First-principles data

r²SCAN+rVV10 gives a Cl atom (bonded to Al of the surface) of reacted SiH2Cl2 (split into ClH2Si (on Al and F) and Cl (on Al)) on F/AlN(0001) at θ = 0.75 F per surface Al (surface concentration Γ = 1.00 nm⁻²) (remark: the slab has an unscreened polarization field; other products may be lower) an adsorbate–substrate bond distance d(Cl–Al) of 2.12 Å and a vertical position with respect to the top non-H surface atom prior to adsorption of 0.4 Å.